DFT results

the Ga-Fe compound GaFe (space group Pm-3m) was studied in DFT (LDA), where its mean density of states in a window of roughly ±0.4 eV centred on EF equals 1.111 states/eV per atom, its spin polarization ratio near the Fermi energy equals -50.03 % and its largest local magnetic moment (spin contribution) equals 0.629 Bohr magnetons.
Within DFT-HSE06, Sr₃CaS₄ (strontium calcium sulfide) (space group P4/mmm) is found to have a calculated E_gap of 3.37 eV.
Within DFT-HSE06, In₃Sc₂P₅ (indium scandium phosphide) (space group R-3m) is found to have a mean density of states in a window of roughly ±0.2 eV centred on EF of 0.137 states/eV per atom.
Within SevenNet-l3i5 (machine-learned potential), cobalt metagermanate (space group R32) is found to have a bulk modulus B of 186 GPa.
Within DFT-PBEsol, the Pd-Au-Bi compound PdAuBi₂ (space group P-3m1) (under 2 GPa pressure) is found to have a bulk modulus B of 106 GPa.
Within DFT-r2SCAN, A15 trichromium silicide (+1% biaxial strain parallel to (001)) is found to have a mean density of states in a window of roughly ±0.2 eV centred on EF of 0.662 states/eV per atom and an average in-plane stress (σxx + σyy)/2 (tensile > 0) of 5.555 GPa.
Within WC, the Hf-Nb-Cu compound Hf₃NbCu₄ (space group P4/mmm) (remark: doubtful) is found to have a largest local magnetic moment (spin contribution) of 0.154 Bohr magnetons.
InGa₃AlSb₅ (indium gallium aluminum antimonide) (space group Cm) (-1.5% uniaxial strain parallel to [1-100]) was studied in DFT-r2SCAN, where its lattice constant a equals 7.512 angstrom, its lattice parameter b equals 4.425 angstrom, its cell parameter along the c axis equals 18.20 angstrom, its calculated density equals 5.315 g/cm^3, its ⟨dNN⟩ equals 2.670 angstrom and its shortest bond length from In to its first coordination sphere equals 2.756 angstrom.
Within DFT-HSE06, Sr2LuAsO6 (space group C2/m) is found to have a calculated minimum direct energy gap of 5.519 eV.
NbNi2Cu3Al2 (space group P3m1) was studied in DFT-r2SCAN, where its calculated density equals 7.144 g/cm^3, its ⟨dNN⟩ equals 2.420 angstrom, its lattice constant a equals 4.024 angstrom, its cell parameter along the c axis equals 7.540 angstrom and its mean Ni-site bond distance (CN = 11) equals 2.553 angstrom.
Within PBEsol+SOC, the Cu-Ag compound CuAg (space group P2₁/m) is found to have a mean density of states in a window of roughly ±0.2 eV centred on EF of 0.298 states/eV per atom.
Within DFT-HSE06, RbLiHgSe2 (space group I-4m2) (remark: doubtful: it includes the strain energy of another functional's geometry) is found to have an E_f of -0.99 eV per atom.
Within DFT (LDA), Ca₆IrO (calcium iridium oxide) (space group P-31m) (remark: doubtful: the average over energy may be far from the value at the Fermi level itself, and can even change the other way) is found to have a mean density of states in a window of roughly ±0.2 eV centred on EF of 0.646 states/eV per atom.
Within MS-PBEl, Al₂InNSb₂ (space group Cm) (remark: doubtful: it includes the strain energy of another functional's geometry) is found to have an E_f of -0.19 eV per atom.
Co4Ni3 (space group I4/mmm) was studied in PET-OMat-S (machine-learned potential), where its polycrystalline shear modulus in the Voigt-Reuss-Hill approximation equals 96.43 GPa, its polycrystalline Young's modulus (Hill) equals 245.1 GPa, its C11 equals 341.9 GPa, its C12 equals 58.58 GPa, its C13 equals 138.2 GPa and its C33 equals 251.8 GPa.
Ag₃LaGa₂O₆ (silver lanthanum gallium oxide) (space group C2/m) (+1% uniaxial strain parallel to [100]) was studied in DFT-HSE06, where its lattice constant a equals 5.635 angstrom, its lattice parameter b equals 9.649 angstrom, its cell parameter along the c axis equals 6.490 angstrom, its calculated density equals 6.847 g/cm^3, its ⟨dNN⟩ equals 2.069 angstrom and its shortest bond length from Ag to its first coordination sphere equals 2.075 angstrom.
Within DFT-PBEsol, the Cu-Rh-Co-Ni compound Cu₂RhCo₄Ni (space group P4/mmm) (in the Ir₂RhCo₄Ni lattice) is found to have a mean density of states in a window of roughly ±0.2 eV centred on EF of 1.514 states/eV per atom, a spin polarization ratio near the Fermi energy of -74.87 %, a largest local magnetic moment (spin contribution) of 1.711 Bohr magnetons and an orbital magnetic moment of the most magnetic element of 0.109 Bohr magnetons.
Within DFT-r2SCAN, Al₅N₃As₂ (space group Cm) is found to have an E_f of -0.94 eV per atom.
SnCrSrBaO₆ (space group F-43m) (+3% biaxial strain parallel to (001)) was studied in MACE-MPA-0 (machine-learned potential), where its strain energy Es equals 10.28 meV atom⁻¹ and its average in-plane stress (σxx + σyy)/2 (tensile > 0) equals 5.000 GPa.
Within DFT-PBEsol, BeCu₂F₄ (beryllium copper fluoride) (space group I-42m) is found to have a lowest photon energy hν with α ≥ 10 μm⁻¹ of 2.740 eV, a reflectivity at 589 nm of 10.36 %, a real refractive index (589 nm) of 1.923, an imaginary part of the refractive index at 589 nm of 0.192, a real refractive index (193 nm) of 1.600 and an imaginary part of the refractive index at 193 nm of 0.455.
Within DFT (LDA), Sn₂ZnSb₂ (tin zinc antimonide) (space group P3m1) (remark: doubtful: it includes the strain energy of another functional's geometry) is found to have an E_f of 0.10 eV per atom.
ReWMoNbSe₈ (space group Pmm2) (+0.75% biaxial strain parallel to (010)) was studied in r2SCAN+D3(BJ), where its mean density of states in a window of roughly ±0.4 eV centred on EF equals 0.392 states/eV per atom, its strain energy Es equals 1.419 meV atom⁻¹ and its average in-plane stress (σxx + σyy)/2 (tensile > 0) equals 1.521 GPa.
Within DFT-HSE06, Pb₄SrTe₅ (lead strontium telluride) (space group R-3m) (-1.6% biaxial strain parallel to (0001)) is found to have a calculated E_gap of 1.48 eV.
Co3Ni3Cu (space group Cm) was studied in MACE-MPA-0 (machine-learned potential) (remark: without LO-TO splitting), where its highest Γ-point phonon frequency equals 260 cm-1.